Simulation summary

| compound | space group | system | functional | result |
|---|---|---|---|---|
| As4Ca3Cu2Zn2 | P-3m1 | substitutional dysprosium impurity at the calcium site (Dy_{Ca}), 1a position (0, 0, 0), optimal growth conditions for forming this defect | r²SCAN with HSE06 band edges | formation energy with the Fermi level at midgap 1.04 eV |
| olivine-type Mg2S4Sn | - | substitutional chromium impurity at the tin site (Cr_{Sn}) | r²SCAN with HSE06 band edges | ε(+/2+) − E_v 0.49 eV; E_c − ε(+/2+) 2.76 eV; ε(0/+) − E_v 0.69 eV; E_c − ε(0/+) 2.55 eV; ε(−/0) − E_v 2.01 eV; E_c − ε(−/0) 1.23 eV |